Calculated properties

At the DFT-PBEsol level, Rh_Al in alpha-aluminum oxide (neutral charge state) shows an on-site force constant of Rh along the softest direction of 39.3 eV/Å², a Rh self-force constant in the principal direction of intermediate stiffness of 41.8 eV/Å² and an on-site force constant of Rh along the stiffest direction of 41.8 eV/Å². According to r2SCAN+rVV10, the reaction HfCl4 → HfCl3* + Cl* at a full inhibitor layer of 2,2,6,6-tetramethyl-3,5-heptanedione (enol) (bound by Hthd → C11H19O2* + ½ H2; 1.3 per nm²) on pristine Cu(111) (1.48 nm² of surface per supercell) (remark: not checked against measurements; the inhibitors move aside, over an unknown barrier) has a reaction energy to the adsorbed products, relative to the separated reactants of -2.97 eV. At the RPBE//r2SCAN+rVV10 level, the reaction Co* + TMEDA(g) → Co(TMEDA)* (TMEDA = tetramethylethylenediamine) at a top Co atom (originally bonded to 5 Cl) on (10-14)-oriented CoCl2 surface (periodic surface cell, 1.49 nm² in area) (remark: not checked against measurements) shows a ligand-uptake reaction energy of 0.10 eV. At the transition-state theory on rev-vdW-DF2//r2SCAN+rVV10 level, the etch step *IrF3 + *F → IrF4(g) (the Ir is an adatom, and takes F from the terrace) on Ir(111) at a terrace loading of 8.8 F/nm² (periodic surface cell, 1.02 nm² in area) (remark: not checked against measurements; its electronic state is in doubt; the products lie above the transition state) shows a decimal logarithm of the rate constant for surmounting the barrier (s⁻¹) at T = 25 °C of -2.1, a decimal logarithm of the rate constant for surmounting the barrier (s⁻¹) at T = 250 °C of 4.3 and a decimal logarithm of the rate constant for surmounting the barrier (s⁻¹) at T = 600 °C of 7.7. At the ωB97X-D3(BJ) level, the gas-phase reaction WCl5 + cyclo[NHSiH2NHSiH2] → W(cyclo[NSiH2NHSiH2])Cl4 + HCl (second reactant: a molecular model of a silazane ring of two Si; surface modeled: silicon nitride) shows a r(W–N) for the bond formed in the first product of 1.84 Å, a Mayer bond order of the new W-N bond in the first product of 1.33, a Hirshfeld atomic charge of tungsten in product 1 of 0.57 e, a new H–Cl bond length in the second product of 1.28 Å and a Mayer bond order of the second product's new hydrogen–chlorine bond of 0.99. At the optB88-vdW//r2SCAN+rVV10 level, the reaction N-H* + Hf(NMe2)4 → N-Hf(NMe2)3* + HNMe2 (Hf(NMe2)4 = tetrakis(dimethylamido)hafnium) on NH/TiN(111) (1 ML, adsorbed at the next-layer N sites) (0.93 nm² of surface per supercell) (remark: not checked against measurements; includes a surface proton's move) shows a reaction energy from the separated reactants to the separated products of -0.87 eV. At the r2SCAN+rVV10 level, the reaction O-[C4H12NSi]* + RuCp2 → O-Ru(C5H5)* + [C4H12NSi]C5H5 (RuCp2 = bis(cyclopentadienyl)ruthenium) at a full inhibitor layer of bis(dimethylamino)dimethylsilane (bound by SiMe2(NMe2)2 + H* → SiC4H12N* + C2H7N; 2.1 per nm²), less one molecule per cell, on amorphous SiO2 with 4.1 OH per nm² (1.45 nm² cell) (remark: not checked against measurements; one patch of a glass that a learned potential made; the reference layer relaxed to a lower form; the slab has a lower form) shows a reaction energy to the adsorbed products, relative to the separated reactants of 2.44 eV and a reaction energy from the separated reactants to the separated products of 3.58 eV. At the r2SCAN ΔSCF on r2SCAN+rVV10 geometries level, a C atom (bonded to 3 H and C) of intact adsorbed acetic acid on pristine GaN(10-10) (coverage 1.01 × 10¹⁴ cm⁻²) (remark: its lab check passed, but had no case like this; at best metastable, as a reacted form is lower) shows a C 1s core-electron binding energy (CEBE) from the adsorbate-free substrate's vacuum level on a scale anchored to one measured line of 288.92 eV. At the DD-PBE0 on HSE06 geometries level, N_i in IGZO (space group P2/m) (Ga and Zn ordered in rows, charge +2, spin 1/2, about Cs symmetry, nucleus: In with 6 O at 2.11 to 2.23 Å, 4.46 Å from the atom with the most spin, mean of 2 alike) (remark: the isotropic part lacks core polarization) shows a ¹¹⁵In isotropic hyperfine constant of 4.16 MHz and an anisotropic ¹¹⁵In hyperfine interaction constant b (A∥ = a + 2b) of 0.50 MHz. At the r2SCAN+rVV10 level, a shorted capacitor of polar (Pca21) Hf0.5Zr0.5O2 (001) between Ti-ended TiN(111) electrodes (6 cation planes thick, ordered alloy, rock-salt TiN strained to fit the film, abrupt single-domain model, polarization counted from cubic fluorite, at the interface that the polarization points away from) (remark: not checked against measurements; the film became distorted at an interface) shows an interfacial O–Ti contact density (O in the film, Ti in the electrode) of 22.7 per nm², a minimum distance between O in the film and Ti in the electrode of 2.08 Å, an average O(film)–Ti(electrode) contact distance of 2.16 Å, an interfacial Zr–Ti contact density (Zr in the film, Ti in the electrode) of 13.9 per nm², a minimum distance between Zr in the film and Ti in the electrode of 2.88 Å and an average Zr(film)–Ti(electrode) contact distance of 3.46 Å. At the r2SCAN+rVV10 level, the reaction Si-O + NH3 → Si-NH2 + H-O of one molecule with one Si-O bond in BPSG dielectric containing three boron and two phosphorus atoms per 14 silicon atoms (represented by Si28B6P4O75) (at one 1.66 Å bond in a linkage with Si–O–P angle 123°, chosen for a low saddle-point energy, nearest neighbours 4 O for the attacked Si and 1 P plus 1 Si for the leaving O) (remark: barely checked against measurements; the glass is a bond-switching model; other bonds change too; probably about 0.2 eV too low, to judge by coupled cluster on molecules) shows a reaction barrier measured from the molecule's most stable state beside the bond of 0.82 eV. At the rev-vdW-DF2 level, CH3CHCH2(a) → CH3CHCH(a) + H(a) on the (110) face of CsCl-prototype RuSi terminated by both Ru and Si shows a breaking C-H bond distance at the TS of 1.70 Å, a magnitude of the imaginary frequency at the transition state in the rigid-slab approximation of 629 cm⁻¹, a net Bader charge of the adsorbate at the transition state of -0.32 e and a zero-point energy correction to the forward activation energy of -0.16 eV. At the LDA on r2SCAN+rVV10 geometries level, a free-standing Hf0.5Zr0.5O2 slab (parent phase: polar orthorhombic Pca21, orientation: (001), cation layers: 6) (polar axis c, Hf and Zr in alternate planes, 1×2 cell, with 2 × (OH⁻ added on the positive face and H⁺ added on the negative face), doped with 1 Ti for Hf per 53 Å² cell, dopants in the outermost cation layer at the polarization's positive face) (remark: not checked against measurements) shows a dopant solution energy (rutile TiO2 consumed, monoclinic HfO2 formed) of -0.704 eV per Ti. At the HSE06-D3(BJ)//r2SCAN+rVV10 level, HfCl4 adsorbed on a full inhibitor layer of butylphosphonic acid (bound by BuPO3H2 + OH* → PC4H10O3* + H2O; 3.4 per nm²) on non-crystalline TiO2 with 4.1 surface OH groups per square nanometer (1.46 nm² of surface per supercell) (remark: not checked against measurements; one patch of a glass that a learned potential made) shows a molecular adsorption energy, E(surface + molecule) − E(surface) − E(molecule) of -1.67 eV. At the ωB97M-V/SMD//B3LYP-D4 with no outer waters level, the aqueous conversion of [Hg(C3H4N2)(OH)(H2O)]⁺ (T-shaped, singlet, ligand bound by 1 ring N, protonated at ring N) to [Hg(C3H4N2)(OH)]⁺ (linear, singlet, ligand bound by 1 ring N, protonated at ring N) (balanced by liquid water; ligand, in any protonation state: pyrazole) (remark: not checked against measurements) shows a standard Gibbs energy change at 25 °C of -3.5 kJ mol⁻¹. At the DFT (r2SCAN) level, an O atom (bonded to 2 In and 1 Ga; to 1 In, 1 Ga and 1 Zn without the defect; 2.17 Å from the defect) at an O vacancy holding one H (charge -1; as H on metal; the missing O was bonded to 3 In and 1 Ga; nearest metals In at 1.8 Å, In at 2.4 Å, Ga at 2.6 Å, In at 3.5 Å and In at 3.6 Å) in amorphous InGaZnO_x (In/Ga/Zn molar ratio 2/1/1) (remark: such values missed their lab check; a learned potential made the glass; it may ionize in a larger cell; metals trap two of the electrons, and in HSE06 such forms are almost never as stable as charge +1; includes a lasting rearrangement of the glass) shows a nuclear quadrupole coupling constant C_Q of ¹⁷O of 5.27 MHz and a quadrupolar asymmetry of 0.61.